{"formula": "amorphous SiO2 with 4.1 OH/nm²", "case": "band of the O-H stretch of weakly hydrogen-bonded OH bonded to Hf and Si (one mode per cell) at the reacting site after the step (O)2HfCl2* + H2O → (O)2HfCl(OH)* + HCl (earlier: HfCl4 binds at O-H and loses Cl as HCl, then the grafted group loses Cl as HCl to another O-H), cell area 1.5 nm²", "xc": "HSE06-D3(BJ)", "remark": "not checked against measurements; one small patch, and a learned potential made the glass; the product may have lower forms", "infrared intensity (per cell, field normal to the surface) [km/mol]": 34}
{"formula": "Si substituting for Mo at the coincidence interface of tetragonal MoSi2(110) with O-terminated α-quartz SiO2(0001)", "case": "one antisite atom per 1.59 nm², matched at 9:7 surface cells, rotated by 19°, SiO2 strained by 4.4% and 4%", "xc": "r²SCAN", "remark": "not checked against measurements; an idealized interface, with no sites tried inside the SiO2; the partner has distorted; the conductor would break within itself first; the fracture surfaces are metastable; the bare oxygen-rich face may have a lower form", "free-surface segregation energy from a substitutional site in bulk MoSi2 (negative if bound) (antisite atom on the MoSi2 fracture surface) [eV]": -7.09}
{"formula": "amorphous phase of In-Ga-Zn-O with 4:1:1 cation stoichiometry", "case": "In atom (neighbours O at 2.10, 2.13, 2.14 and 2.18 Å; H at 1.92 Å; nearest metal In at 3.16 Å; 1.92 Å from the defect) at an O vacancy holding one H (charge +1; as H on metal; the missing O was bonded to 3 In and 1 Zn; nearest metals In at 2.2 Å, In at 2.3 Å, Zn at 2.5 Å, In at 2.6 Å and Ga at 3.3 Å)", "xc": "r2SCAN ΔSCF", "remark": "not checked against measurements; a learned potential made the glass; without the cell's charged background, about 0.2 eV higher per unit of positive charge", "core-level In 3d binding-energy shift (relative to its element's mean in the defect-free film) [eV]": 0.35}
{"formula": "Ti5Si3", "sg": "P63/mcm, hexagonal", "case": "bound Br–vacancy pair, with the vacancy on the Si site,, Br adjacent to 9 Ti and 2 Si, including the cost of creating the vacancy, HBr as Br source with H2 as by-product, elemental reservoir for the removed Si", "xc": "PBEsol on rescaled r2SCAN geometries", "remark": "not checked against measurements", "solution energy (without zero-point energy) [eV]": 2.14, "solution energy (with zero-point energy from r2SCAN) [eV]": 2.14}